Simulation summary

r²SCAN predicts that Rb2MgBr2Cl2 (space group I4/mmm) (constrained to the Cs2MgBr2Cl2 lattice) has a hole mass (harmonic mean over directions) of 2.415 m_e.

GGA-PBEsol gives LiLuS2 (space group R-3m) a hole mass (harmonic mean over directions) of 0.808 m_e, a shear modulus (Hill average) of 36.31 GPa, a Young's modulus (Hill average) of 89.21 GPa, an elastic constant C11 of 128.9 GPa and an elastic constant C12 of 31.86 GPa.

r²SCAN predicts that Cd4MgHgBe2Te8 (space group Imm2) (+1.2% shear strain between [001] and [010]) has a hole mass (harmonic mean over directions) of 0.261 m_e, an energy relative to the unstrained cell of 0.337 meV/atom and a shear stress of 0.289 GPa.

GGA-PBEsol gives Ba2ZnO3 (space group Immm) (+1% [100] uniaxial strain) a hole mass (harmonic mean over directions) of 1.439 m_e, an energy relative to the unstrained cell of 0.402 meV/atom and a uniaxial stress, positive in tension of 0.895 GPa.

r2SCAN-L gives HgZn7S6Se2 (space group P3m1) a hole mass (harmonic mean over directions) of 0.619 m_e.

GGA-PBEsol predicts that HfSiGe2O8 (space group C2/m) has a hole mass (harmonic mean over directions) of 1.550 m_e, a shear modulus (Hill average) of 132.5 GPa, a Young's modulus (Hill average) of 335.4 GPa, a Poisson's ratio (Hill average) of 0.266 and a longitudinal speed of sound in a polycrystal of 7.786 km/s.

r²SCAN gives Al8P5As3 (space group Pm) a hole mass (harmonic mean over directions) of 0.346 m_e and an energy relative to the Amm2 order with 38% unlike pairs of -0.260 meV/atom.

r²SCAN predicts that Zr5SnN8 (space group F-43m) (remark: doubtful) has a hole mass (harmonic mean over directions) of 0.691 m_e.

mBJ predicts that MgCdSn2O6 (space group R3) has a hole mass (harmonic mean over directions) of 2.523 m_e.

rVV10 gives C6Cl2N4S2 (space group P21/c) (remark: doubtful) a hole mass (harmonic mean over directions) of 4.039 m_e.

GGA-PBEsol gives Pb5S2Se2Te (space group C2/m) (remark: doubtful: the gap is so narrow that the bands may be inverted) a hole mass (harmonic mean over directions) of 0.105 m_e.

LDA predicts that C6H5BrN2 (space group P-1) (remark: doubtful) has a hole mass (harmonic mean over directions) of 4.333 m_e.